Compound	Space group	System	experiment	Functional	Result
HfGeS	P4/nmm	-	-	PET-OMAD-S (machine-learned potential)	compression modulus 132 GPa
rutile GeO<sub>2</sub>	P4<sub>2</sub>/mnm	at 8 GPa	-	GGA-PBE	hole effective mass m<sub>h</sub>* harmonically averaged over directions 1.290 m0
rock-salt BN	-	-	BN (phase not stated): band gap 6.0 eV	HSE	calculated electronic band gap 2.3 eV
LuTiH<sub>4</sub>	P4/mmm	-	-	GGA-PBEsol	calculated electronic band gap 0.0 eV
ordered ZnS<sub>0.5</sub>Se<sub>0.5</sub>	P-4m2	(001) in-plane biaxial strain of -3%, no out-of-plane cell relaxation	-	LDA	strain-induced change in total energy 21.59 meV atom⁻¹; ⟨σ<sub>∥</sub>⟩ (tension positive) -5.896 GPa
Ru<sub>2</sub>CuAl	I-4m2	-	-	GGA-PBEsol	elastic modulus C<sub>13</sub> 214.3 GPa; elastic modulus C<sub>33</sub> 282.8 GPa; elastic modulus C<sub>44</sub> 114.8 GPa; ħω_p (directional average) 4.158 eV; free-carrier plasma energy in the ab plane 4.279 eV; intraband plasma energy for polarisation parallel to the c axis 3.904 eV
zinc-blende GaAs	-	biaxially strained by -3% in the (111) plane	-	GFN1-xTB (tight binding)	strain-induced change in total energy 16.91 meV atom⁻¹; ⟨σ<sub>∥</sub>⟩ (tension positive) -4.010 GPa
TiWGe<sub>4</sub>	P4/mmm	-	-	GGA-PBEsol	phonon resistivity ρ<sub>ph</sub> perpendicular to c at T = 300 K 15.21 micro-ohm cm; phonon-limited electrical resistivity ρ<sub>c</sub> at 300 K 24.78 micro-ohm cm; λ<sub>ep</sub> 0.300; electron mean free path at 300 K 9.629 nm